Q: What does HSE06 give for a defect pair of an O vacancy defect and a C dopant on an O site in ferroelectric orthorhombic HfO₂ (charge +1, spin 1/2, on the O site with 4 Hf at a mean 2.18 Å and the O site with 4 Hf at a mean 2.18 Å, about C1 symmetry, nucleus: Hf with 7 O at 2.02 to 2.25 Å, 4.45 Å from the atom with the most spin) (remark: this charge is never the stable one; the electron may be partly the host's own; the isotropic part lacks core polarization)?
A: The isotropic ¹⁷⁷Hf hyperfine coupling a is 18.4 MHz and the axial ¹⁷⁷Hf hyperfine coupling b (A∥ = a + 2b) is 1.51 MHz.

Task: estimate the PBEsol on HSE06 geometries result for an Y dopant on a Zr site in HfZrO₄ (space group Pc) (polar orthorhombic phase, Hf and Zr in alternate (001) planes, charge +1, spin 1, about C1 symmetry, nucleus: Hf with 7 O at 2.05 to 2.22 Å, 3.69 Å from the atom with the most spin) (remark: a lower, rearranged state exists; the isotropic part lacks core polarization).
Answer: isotropic ¹⁷⁷Hf hyperfine coupling a -8.68 MHz and axial ¹⁷⁷Hf hyperfine coupling b (A∥ = a + 2b) 0.22 MHz